{"formula": "La4Pd3Rh", "sg": "Cm, monoclinic", "case": "Cm order", "xc": "DFT-HSE06", "calculated Eg [eV]": 0.00}
{"formula": "Mo2RhCu5", "sg": "Amm2", "xc": "DFT-HSE06", "electronic DOS in a window of about ±0.2 eV centered on the Fermi energy [states/eV per atom]": 0.509}